Computed values

Calculations on Cu_Ag (5-fold site) in Ba2Ag3GaAl4 (space group P-4m2) (with 16.7% copper) with HISS (remark: doubtful: the cells may differ in a second way, such as a distortion that only some of them made, so their differences needn't come from the stated change) yield an electronic DOS in a window of about ±0.4 eV centered on the Fermi energy of 0.432 states/eV per atom. Calculations on As_Sb (site 3 of 7) in In2Ga5Sb7 (space group Cm) (1 out of 21) with PBEsol yield a substitution energy of -0.36 eV. With rVV10, we obtain for ordered MoSe1.5Te0.5 (space group Pm) (remark: without LO-TO splitting) a highest phonon wavenumber at q = 0 (without LO–TO splitting) of 314 1/cm. With r²SCAN, we obtain for Fe_Ru in NaBa3RuO6 (space group R-3c) (1 out of 4) (remark: not the ground state) a total spin magnetic moment of the cell of 12 μB. Calculations on Bi_Cd (site 1 of 2) in ordered Cd0.5Hg0.5S0.5Se0.5 (space group Pm) (1 out of 8) with PBEsol (remark: doubtful) yield a substitution energy of 1.64 eV. With rev-vdW-DF2, we obtain for a 2D slab of Hf3S4Te2 (space group C2/m) (1-layer slab) an E_f of -1.39 eV/atom. Calculations on a (010)-oriented surface of ordered Cd0.5Zn0.5S (space group Cm) (film thickness 9.8 Å) with HISS yield an E_vac − E_CBM of 3.59 eV. With rVV10, we obtain for Cu_Ag in AgS2 (space group Fmmm) (1 out of 10) an electronic DOS in a window of about ±0.4 eV centered on the Fermi energy of 0.197 states/eV per atom. With PBEsol, we obtain for a (110)-oriented surface of CsRbTe3 (space group Cmc21) (film thickness 6.8 Å) a VBM depth below vacuum of 4.05 eV. Calculations on HfZrSnS2Se4 (space group Cm) with r²SCAN+D3(BJ) yield an E_f of -1.26 eV/atom. With HSE06, we obtain for neutral V_Sb (site 2 of 2) in ordered InAs0.2Sb0.8 (space group Cm) (pure-element reservoirs, 30-atom supercell) (remark: doubtful: it includes the strain energy of another functional's geometry) a ΔE_f of 2.84 eV. With r²SCAN, we obtain for CsPdBr3 (space group C2/m) an E_f of -1.20 eV/atom. With HSE06, we obtain for Sn3Ge2Si7 (space group Pm) a calculated largest E_g near the Fermi energy of 0.748 eV and a calculated E_LUMO − E_HOMO of 0.748 eV. Calculations on neutral V_S (site 1 of 3) in TiPtS3Se (space group Cm) (pure-element reservoirs, 36-atom supercell) with PET-MAD-S 1.6 (machine-learned potential) (remark: doubtful: it includes the strain energy of another functional's geometry) yield a ΔE_f of 1.29 eV. Calculations on neutral V_Ni in Ca2NiSn2 (space group C2/m) (pure-element reservoirs, 30-atom supercell) with r²SCAN yield a ΔE_f of 0.89 eV. Calculations on a (100)-oriented surface of In2GaP2Sb (space group I-4m2) (film thickness 8.4 Å) with r²SCAN+rVV10 yield an E_surf of 0.67 J/m2. With LDA, we obtain for Ga substituting for Mn in K6MnTe4 (space group P63mc) (1 in 4) (remark: doubtful: the moment doesn't fit the electron count, so bands are partly filled on this k-mesh) a total spin magnetic moment of the cell of 15.44 μB and a highest spin magnetic moment among all atomic sites of 4.052 μB. With HSE06, we obtain for Ti3Ir (space group Fm-3m) a calculated E_gap of 0.00 eV. As measured, Ti3Ir (A15, Pm-3n) has a band gap of 0 eV (a metal, no gap). Calculations on Cu_Fe (site 3 of 3) in Mn3Fe5 (space group R-3m) (with 20% copper) with PBEsol (remark: doubtful) yield a relative change in volume per atom of 3.096 %. With LDA, we obtain for the (11-20) surface of Sc3Zn2Ga (space group P-3m1) (7.0 Å film) an electronic DOS in a window of about ±0.2 eV centered on the Fermi energy of 0.939 states/eV per atom. With PBEsol, we obtain for Be2Zn3SSe4 (space group I-4m2) a calculated largest E_g near the Fermi energy of 1.895 eV and a calculated E_LUMO − E_HOMO of 1.895 eV. Calculations on Rb4O8ICl3 (space group Imm2) with r²SCAN yield a directional harmonic mean hole mass ⟨1/m_h*⟩⁻¹ of 1.756 mₑ and a RbO2Cl–RbO2I mixing energy (Cmcm endmembers as reference) of 8.030 meV/atom. Calculations on N substituting for O (4-fold site) in Zr3TiO8 (space group P-43m) (3.12% N) with HSE06 yield a calculated largest E_g near the Fermi energy of 3.325 eV, a calculated E_LUMO − E_HOMO of 0.723 eV, a total spin magnetic moment of the cell of 1 μB and a highest spin magnetic moment among all atomic sites of 0.492 μB. Calculations on As substituting for N (site 2 of 2) in MgSc3N (space group P1) (1 in 6) with r²SCAN yield a substitution energy of 2.74 eV.